ordered Na0.5Li2.5Sb (P4/mmm); HSE06; calculated least direct gap 1.18 eV; calculated band gap with spin-orbit coupling 0.80 eV